* (100) Hf2N surface (Pnnm, orthorhombic), outermost layer Hf, subsurface N: r2SCAN surface energy 2.87 J/m²
* RbDyO2 (R-3m, rhombohedral), oxygen interstitial (O(i)): r2SCAN with HSE06 band edges (remark: further charges may be stable) zero phonon line (hole capture at charge -2) 3.15 eV, relaxation energy (hole capture at charge -2) 1.34 eV, mean phonon energy (hole capture at charge -2) 36 meV, lower bound on the Huang Rhys factor (hole capture at charge -2) 37.8, classical barrier to nonradiative capture (hole capture at charge -2) 0.61 eV, emission peak if radiative (hole capture at charge -2) 1.80 eV